We ran r²SCAN+SOC on the (110) facet of MgHf$_{2}$Zr [P4mm] (6.6 Å film) (remark: doubtful: it includes the strain energy of another functional's geometry) and found that its surface energy per unit area is 1.69 J m-2.
When the (0001) facet of Pt$_{2}$AuAg$_{3}$ [P-3m1] (14.1 Å film) is calculated with PET-OMat-S (machine-learned potential), the surface energy per unit area is 0.92 J m-2.
When the (001) facet of Cr$_{2}$Fe$_{5}$ [I4/mmm] (9.6 Å film) is calculated with PBEsol, the surface energy per unit area is 3.95 J m-2.
We ran PET-OMAD-S (machine-learned potential) on the (10-10) surface of SrTe [P63/mmc] (11.9 Å film) and found that its surface energy per unit area is 0.44 J m-2.
When the (11-20) facet of In$_{2}$GaPSb$_{2}$ [P3m1] (4.4 Å film) is calculated with WC (remark: doubtful: it includes the strain energy of another functional's geometry), the surface energy per unit area is 0.43 J m-2.
When the (101) facet of Ti$_{2}$TaSi$_{2}$ [P4/mbm] (9.0 Å film) is calculated with PET-MAD-S 1.6 (machine-learned potential), the surface energy per unit area is 2.72 J m-2.
When the (110) facet of GaBi$_{2}$ [I4/mmm] (13.2 Å film) is calculated with HSE12s (remark: doubtful: it includes the strain energy of another functional's geometry), the surface energy per unit area is 0.30 J m-2.
We ran PBEsol on the (110) facet of Ag$_{3}$Cu$_{7}$ [P4/mmm] (4.0 Å film) and found that its surface energy per unit area is 1.45 J m-2.